Calculated properties

α-cristobalite SiO2(101) with 4.9 single silanols per nm², band of the wag of OH2 bonded to Mg (mixed with the rock of OH2 bonded to Mg; skeletal bend at Si bonded to four O; one mode per cell) at the reacting site before the step Mg-O-H* + Hf(NMe2)4 → Mg-O-Hf(NMe2)3* + HNMe2 (earlier: MgCp2 binds at O-H and loses Cp as CpH, then H2O replaces the grafted group's Cp with OH, releasing CpH), 1.6 nm² cell | GGA-PBEsol (remark: such values missed their lab check in r2SCAN+rVV10; other bonds also changed, which the equation doesn't show) | harmonic wavenumber: 913 cm-1
hydroxyl-covered (0001) face of alpha-Al2O3 with 15.3 bridged OH groups/nm², band of the torsion of CH3 bonded to Si (mixed with the skeletal bend at OH bonded to two Al; skeletal bend at Al bonded to six O; 4 modes per cell) at the reacting site before the step O-SiMe3* + Al2Me6 → O-Al2Me5* + SiMe4 (earlier: SiMe3(NMe2) binds at O-H and loses NMe2 as HNMe2), 1.4 nm² per periodic cell | r2SCAN+rVV10 (remark: such values missed their lab check in r2SCAN+rVV10; less sure, as it couples to atoms that were held) | harmonic wavenumber (intensity-weighted mean): 343 cm-1 | harmonic wavenumber with D in place of H: 299 cm-1
aminated monoclinic HfO2(001), with 3.8 bridging NH2 and 3.8 bridging OH per nm², loss peak (mostly the symmetric N-H stretch of NH2 bonded to two Hf) in the infrared difference spectrum (after less before, reacting groups only, field normal to the surface, 20 cm-1 line width) of the step N-H* + SiMe3(NMe2) → N-SiMe3* + HNMe2, 1.1 nm² cell | r2SCAN+rVV10 (remark: such values missed their lab check in r2SCAN+rVV10; the product may have lower forms) | harmonic wavenumber: 3474 cm-1
bare Ge(100), with buckled dimers (p(2×2)), gain peak (mostly the umbrella of CH3 bonded to N) in the infrared difference spectrum (after less before, reacting groups only, field normal to the surface, 20 cm-1 line width) of the step Hf(NMe2)4 → Hf(NMe2)3* + NMe2*, 1.3 nm² cell | r2SCAN+rVV10 (remark: the product may have lower forms) | harmonic wavenumber: 1413 cm-1
rutile germanium dioxide [No. 136], Ga–N defect pair (Ga_Ge–N_O), charge +4, C1 symmetry, local vibrational mode: the highest of 2 found about its light atoms, mainly a stretch of O-N | r²SCAN (remark: its lab check passed, but had no case like this) | harmonic wavenumber: 1272 cm-1 | harmonic wavenumber (¹⁵N in place of ¹⁴N at the defect's N): 1251 cm-1 | harmonic wavenumber (¹⁸O in place of ¹⁶O at an O 1.26 Å from the defect's N): 1247 cm-1
bare Ru(0001), band of the symmetric N-C stretch of CH3 bonded to N (one mode per cell) at the reacting site before the step NMe2* → MeN=CH2* + H* (earlier: NMe2 is adsorbed alone), 1.0 nm² cell | r2SCAN+rVV10 (remark: such values missed their lab check in r2SCAN+rVV10) | harmonic wavenumber: 924 cm-1 | harmonic wavenumber with D in place of H: 804 cm-1
CdTe (cadmium telluride), vacancy–H defect pair (V_Te–H_i), charge +1, C2v symmetry, local vibrational mode: the 2nd highest of 3, a bend or wag of H across its bonds to Cd and Cd | PBEsol at r2SCAN's lattice | harmonic wavenumber (64-site cell, one k-point): 627 cm-1
otherwise H-covered Si(001)-2×1, band of the antisymmetric deformation of SiH3 bonded to Si (2 modes per cell) at the reacting site after the step Si2H6(g) → SiH3* + SiH3* (at the two atoms of one dimer (bare Si and bare C)), 2.4 nm² cell | rev-vdW-DF2 (remark: the product may have lower forms) | harmonic wavenumber (intensity-weighted mean): 904 cm-1
β-Si3N4(0001) with 6.0 NH2 and 6.0 NH per nm², band of the antisymmetric Si-N stretch of NH bonded to two Si (one mode per cell) at the reacting site before the step Ru(chd)(CO)3 → Ru(chd)(CO)2* + CO (chd = 1,3-cyclohexadiene), 1.5 nm² cell | rev-vdW-DF2 (remark: such values missed their lab check in r2SCAN+rVV10; less sure, as it couples to atoms that were held) | harmonic wavenumber: 926 cm-1
amorphous InGaZnO4 with 6.9 OH/nm², band of the umbrella of CH3 bonded to C (mixed with the bend of CH bonded to two C and O; 2 modes per cell) at the reacting site after the step O-AlMe(OiPr)* + H2O → O-Al(OH)(OiPr)* + CH4 (earlier: AlMe2(OiPr) monomer binds at O-H and loses Me as CH4), 1.2 nm² per periodic cell | GGA-PBEsol (remark: such values missed their lab check in r2SCAN+rVV10; one small patch, and a learned potential made the glass; the product may have lower forms) | harmonic wavenumber (intensity-weighted mean): 1337 cm-1
hydroxylated hexagonal La2O3(0001) at a coverage of 10.0 OH per nm², band of the O-H stretch of hydrogen-bonded OH bonded to three La (one mode per cell) at the reacting site after the step O-H* + MoO2Cl2 → O-MoO2Cl* + HCl, 1.2 nm² per periodic cell | rev-vdW-DF2 (remark: such values missed their lab check in r2SCAN+rVV10; one of several forms of this termination; the product may have lower forms) | harmonic wavenumber: 3607 cm-1
GaAs (gallium arsenide), Ga–N defect pair (Ga_As–N_As), charge -1, Cs symmetry, local vibrational mode: the 3rd highest of 3 | RPBE at r2SCAN's lattice (remark: the cell may be too small) | harmonic wavenumber (64-site cell, one k-point): 425 cm-1
AlN (aluminum nitride), B–N defect pair (B_Al–N_i), charge +1, Cs symmetry, local vibrational mode: the 2nd highest of 2, mostly of atoms other than the defect's N and B, in a phonon gap | HSE06 at r2SCAN's lattice (remark: its lab check passed, but had no case like this; the ground state's spin is unsure) | harmonic wavenumber: 591 cm-1
GaN (gallium nitride), Mg–F defect pair (Mg_Ga–F_i), charge 0, Cs symmetry, local vibrational mode: the highest of 6, mainly a stretch of N-F | r²SCAN | harmonic wavenumber: 806 cm-1 | harmonic wavenumber (²⁶Mg in place of ²⁴Mg at the defect's Mg): 805 cm-1 | harmonic wavenumber (¹⁵N in place of ¹⁴N at an N 1.50 Å from the defect's F): 796 cm-1
Mo(110) (clean), band of the rock of CH3 bonded to Ga (the lower in wavenumber of 2 such; one mode per cell) at the reacting site after the step GaMe3 → GaMe2* + Me*, 1.1 nm² per periodic cell | r2SCAN+rVV10 (remark: such values missed their lab check in r2SCAN+rVV10; the product may have lower forms) | harmonic wavenumber: 683 cm-1 | harmonic wavenumber with D in place of H: 517 cm-1
2H-tungsten diselenide, O–Ta defect pair (O_Se–Ta_W), 2H polytype, at the measured lattice, charge -1, Cs symmetry, local vibrational mode: the highest of 4 | RPBE | harmonic wavenumber: 497 cm-1
bare W(110), band of the symmetric Si-C stretch of CH3 bonded to Si and W (one mode per cell) at the reacting site after the step SiMe3(NMe2) → SiMe3* + NMe2*, 1.1 nm² cell | GGA-PBEsol (remark: such values missed their lab check in r2SCAN+rVV10; the product may have lower forms) | harmonic wavenumber: 588 cm-1
cubic diamond (carbon), Ge–H defect pair (Ge_C–H_i), charge +1, C1 symmetry, local vibrational mode: the highest of 2, an asymmetric C-H-C stretch | HSE06 at r2SCAN's lattice (remark: rough, as the stretch pulls hard on its neighbours) | harmonic wavenumber (96-site cell, one k-point): 2982 cm-1